DFT results

IrSi (space group Pnma), interstitial Cu atom (Cu$_\text{i}$)
functional: optB86b-vdW on r2SCAN geometries
remark: not checked against measurements
solution energy of Cu relative to bulk Cu: 1.53 eV

HfO$_2$ on InGaZn$_4$O$_7$ (both amorphous), O atom (bonded to 3 Zn at 1.97 to 2.08 Å and 1 Hf at 2.12 Å; 2.9 Å from the defect's centre; 0.7 Å into the amorphous InGaZn4O7 from the interface) at an O vacancy (charge +2; 2.7 Å into the amorphous InGaZn4O7 from the interface) in a stack
functional: HSE06
remark: one small model of the interface; includes a wider rearrangement of the stack
O IAO charge (ground state): -1.18 e

elementary step *CO → *C + *O on Ir(111) in the presence of 3.9 preadsorbed CO per nm², supercell area of 1.03 nm²
functional: harmonic transition-state theory on r2SCAN+rVV10//rev-vdW-DF2
remark: the same calculation in rev-vdW-DF2 missed its lab check on clean surfaces' barriers
200 °C forward rate constant, log10(k/s⁻¹): -22.1
300 °C forward rate constant, log10(k/s⁻¹): -16.2
400 °C forward rate constant, log10(k/s⁻¹): -12.0
300 °C reverse rate constant per site at unit coverages, log10(k/s⁻¹): -5.7
decadic logarithm of the reactive sticking coefficient at 300 °C in the absence of blocking by the layer: -13.6

Hf(CH3O)(MeCp)2N adsorbed on Hf/N-terminated HfN(100)
functional: optB88-vdW//rev-vdW-DF2
remark: the same calculation in rev-vdW-DF2 missed its lab check
E$_f$ [Hf(s)/CH$_4$(g)/H$_2$O(g)/NH$_3$(g)/H$_2$(g) references]: 7.19 eV

Al$_3$InP$_4$ (space group P$\bar{4}$3m), Ba-on-Al substitution (BaAl), ordered alloy, elemental reference states for all atomic chemical potentials
functional: r2SCAN with HSE06 band edges
remark: not converged with the cell's size; not checked against measurements
formation energy with the Fermi level at midgap: 2.11 eV
equilibrium charge state for a mid-gap Fermi level: -1 e

O$_3$* → O$_2$* + O* on Rh(111) already carrying 4.0 × 10¹⁴ Cl adatoms/cm², supercell area of 1.01 nm²
functional: harmonic transition-state theory on r2SCAN+rVV10//rev-vdW-DF2
remark: the same calculation in rev-vdW-DF2 missed its lab check on clean surfaces' barriers; a stray imaginary mode, so a lower structure may lie near; any barrier to entering the layer is left out; no saddle was found on the path; the slab's lower magnetic state isn't used
decadic logarithm of the reactive sticking coefficient at 300 °C in the absence of blocking by the layer: 0.0

SF4 adsorbed on bare monoclinic ZrO2(-111), coverage 0.75 per nm², reacted: split into SF3 (on O and Zr) and F (on Zr), 1 S-F bond opened
functional: RPBE-D3//r2SCAN+rVV10
remark: not checked against measurements; other products may be lower
adsorption energy of the reacted state relative to the gas-phase molecule (negative if exothermic): -2.26 eV

(101)-oriented alpha-cristobalite SiO$_2$ with 4.9 Q3 Si-OH surface sites per nm², band of the umbrella of CH3 bonded to N (4 modes per cell) at the reacting site after the step O-SiMe3* + ZrCp(NMe2)3 → O-Zr(C5H5)(NMe2)2* + SiMe3(NMe2) (earlier: SiMe3(NMe2) binds at O-H and loses NMe2 as HNMe2), 1.6 nm² surface cell
functional: rev-vdW-DF2
remark: such values missed their lab check in r2SCAN+rVV10; the product may have lower forms
mean harmonic wavenumber weighted by IR intensity: 1400 1/cm

GeO$_2$ in the amorphous state, one Ar atom, at one cell's bottleneck, in a ring of 7 Ge and 7 O atoms, centred 2.36 Å from the nearest atom of the undisturbed glass, closest contact Ar to O 2.77 Å
functional: rev-vdW-DF2 on r2SCAN+rVV10 geometries
remark: not checked against measurements; a learned potential made the glass
permeation barrier (highest point on the lowest-barrier path through the glass, relative to the free gas): 0.69 eV
energy barrier for diffusion along the easiest path through the glass (highest point minus lowest-energy site): 0.90 eV

wurtzite GaN (space group P63mc), As on N's site next to Ca on Ga's site, charge 0, spin 1/2, about C3v symmetry, nucleus: Ga with 4 N at 1.94 to 1.95 Å, 4.52 Å from the atom with the most spin, mean of 6 alike
functional: DD-PBE0 on HSE06 geometries
remark: the isotropic part lacks core polarization
A$_{iso}$(⁶⁹Ga): -5.58 MHz
axial hyperfine coupling constant b of ⁶⁹Ga (with A∥ = a + 2b): 1.18 MHz

CH2NN adsorbed on Pt(111)
functional: optB88-vdW//rev-vdW-DF2
remark: the same calculation in rev-vdW-DF2 missed its lab check
energy of formation from CH$_4$(g), NH$_3$(g) and H$_2$(g): 2.89 eV

a-InGaZnO (In:Ga:Zn = 10:1:1), In atom (bonded to 4 O and 1 H; to 5 O without the defect; 1.94 Å from the defect) at an O vacancy holding one H (charge -1; as H on metal; the missing O was bonded to 4 In; nearest metals In at 2.0 Å, In at 2.4 Å, Zn at 2.6 Å, In at 2.8 Å and In at 2.8 Å)
functional: r²SCAN
remark: not checked against measurements; a learned potential made the glass; it may ionize in a larger cell; metals trap two of the electrons, and in HSE06 such forms are almost never as stable as charge +1; includes a lasting rearrangement of the glass; without the cell's charged background, about 0.2 eV higher per unit of positive charge; with the core hole its sign may differ
initial-state ΔBE(In 1s) vs. the In mean in the defect-free film: 0.45 eV
initial-state contribution to the In 1s binding energy shift, referenced to the same atom with no defect present: 0.45 eV

amorphous Ga-Zn oxide (Ga:Zn = 2:1), O atom (bonded to 1 Ga and 2 Zn at 1.81 to 2.02 Å), defect-free, quenched sample 4
functional: r2SCAN with semicore states
remark: such values missed their lab check; a learned potential made the glass
C_Q(¹⁷O): 5.28 MHz

reaction Si(CH3)2(N(CH3)2)* → Si(CH3)(N(CH3)2)* + CH3* on W(110)
functional: harmonic transition-state theory on RPBE//rev-vdW-DF2
200 °C forward rate constant, log10(k/s⁻¹): 6.9
300 °C forward rate constant, log10(k/s⁻¹): 8.0
400 °C forward rate constant, log10(k/s⁻¹): 8.7
300 °C reverse rate constant per site at unit coverages, log10(k/s⁻¹): 1.8

first intermediate in the aqueous cleavage of the Si-Si bond of SiH(SiH3)(OH)-SiH3 (a cluster model of silicon) by OH⁻ with N(CH3)4⁺, 3 further explicit waters, etchant at 1 mol/L, its parts already together, associative path; at this point: adduct
functional: ωB97M-V/SMD//B3LYP-D4
Si(central)–Si(leaving) Wiberg index: 0.94
intrinsic atomic orbital (IAO) charge on the Si center: 0.74 e
IAO atomic charge on the departing Si atom: 0.32 e

amorphous In-Ga-O with In:Ga = 3:1, O atom (bonded to 2 In and 1 Ga; 2.44 Å from the defect) (the higher in coupling of 2 such) at interstitial H (charge -1; as H on metal; nearest metals In at 2.0 Å, In at 2.1 Å, In at 2.1 Å, In at 2.4 Å and In at 4.0 Å)
functional: r²SCAN
remark: such values missed their lab check; a learned potential made the glass; usually not the lowest form at this charge
C_Q(¹⁷O): 5.01 MHz
quadrupolar asymmetry parameter η$_Q$: 0.62

Ta$_4$N$_5$ (space group I4/m), La hopping between interstitial positions
functional: RPBE on r2SCAN geometries
remark: not checked against measurements; a lower path may be missing
migration barrier E$_m$ (∥ [001]): 4.98 eV
upper bound on the barrier to 3D long-range migration, E$_m$: 5.02 eV
formation energy of the highest transition state for La migration, referenced to bulk La: 7.61 eV

clean (100) surface of TiN, C atom (in C2H6Ga; bonded to 3 H and Ga; one of 2 alike) of the adsorbed product of the step GaMe3 → GaMe2* + Me*, adsorbed at an areal density of 0.86/nm²
functional: RPBE ΔSCF on r2SCAN+rVV10 geometries
remark: not checked against measurements; the program warned about the relaxation's electronic state; the product may have lower forms
work-function-corrected C 1s BE shift (adsorbate-free surface Φ added) relative to C coordinated to 3 H and one Ga in trimethylgallium (TMG) vapor: -2.87 eV

AlV$_2$C (space group P6$_3$/mmc), MAX phase, [2$\bar{1}$$\bar{1}$0] shear in the (0001) plane with the other five stress components relaxed
functional: r²SCAN
length of the most stretched V–Al bond at 14% shear strain: 3.032 Å
length of the most stretched V–Al bond at 15.8% shear strain: 3.091 Å
length of the most stretched V–Al bond at 17.5% shear strain: 3.162 Å

ZrHfO$_4$ (space group Pc), complex formed by a F-on-O substitution and a W-on-Hf substitution (FO–WHf), polar orthorhombic phase, Hf and Zr in alternate (001) planes, charge +1, spin 1, on the O site with 2 Hf and 1 Zr at a mean 2.11 Å, about C1 symmetry, nucleus: F with 1 W at 2.14 Å, 1 Hf at 2.29 Å and 1 Zr at 2.31 Å, part of the defect, 2.14 Å from the atom with the most spin
functional: HSE06
remark: in a test radical the isotropic part was over 25% off the all-electron value
isotropic ¹⁹F hyperfine coupling constant: 9.41 MHz
axial component b of the fluorine-19 hyperfine interaction (A∥ = a$_{iso}$ + 2b): -11.8 MHz

the reaction Si3H8* → SiH3SiH2* + SiH3* on Si-terminated CoSi2(111) precovered with 6.3 CH2CHCH2 per nm², 1.12 nm² cell
functional: harmonic transition-state theory on RPBE//rev-vdW-DF2
remark: the surface itself rearranges; the layer rearranges into a higher form than its reference, and a lower one may exist; the search may have missed a lower arrangement of the layer; no saddle, and the path may rise further
300 °C reverse rate constant per site at unit coverages, log10(k/s⁻¹): 13.1

monoclinic HfO$_2$, complex formed by a W-on-Hf substitution and an Y-on-Hf substitution (WHf–YHf), charge -1, spin 1, about C1 symmetry, nucleus: Hf with 7 O at 2.05 to 2.25 Å, 3.41 Å from the atom with the most spin
functional: r2SCAN on HSE06 geometries
remark: hardly checked against measurements for such a metal; the isotropic part lacks core polarization
isotropic hyperfine coupling constant of ¹⁷⁷Hf: 7.81 MHz
¹⁷⁷Hf anisotropic hyperfine parameter b (A∥ = a + 2b): -0.23 MHz

germanium (100) surface in the 2×1 reconstruction with one hydrogen atom at each end of every dimer, etch step (*Ge)2(*GeH)GeBr + HBr(g) → (*Ge)2GeBr2 + *GeH2 (HBr breaking the Ge-Ge dimer bond), cell area 1.28 nm²
functional: HSE06-D3(BJ)//r2SCAN+rVV10 with a ωB97M-V cluster correction
remark: not checked against measurements
E$_{ads}$ of the reactant (negative if bound): -0.23 eV
reaction energy ΔE$_r$ (product relative to isolated reactants): -0.09 eV

the reaction SiH3N(CH3)2* → N(CH3)2* + SiH3* on Si-terminated C54-TiSi2(111) precovered with 8.8 CH3 per nm², 1.36 nm² cell
functional: harmonic transition-state theory on RPBE//rev-vdW-DF2
remark: the surface itself rearranges; an adsorbed state may be short-lived; it may split as it lands; the barrier may be far too high, as the path may not begin at the reactant's lowest pose; the layer rearranges into a higher form than its reference, and a lower one may exist; may include a further rebuilding of the surface; the barrier may be far too high, as the top wasn't joined to the reactant; no saddle, as the path falls straight to the products; may be too fast, as any rise to the separated fragments isn't counted; the reactant is unbound in this method, so this means little
200 °C forward rate constant, log10(k/s⁻¹): -30.2
300 °C forward rate constant, log10(k/s⁻¹): -23.3
400 °C forward rate constant, log10(k/s⁻¹): -18.5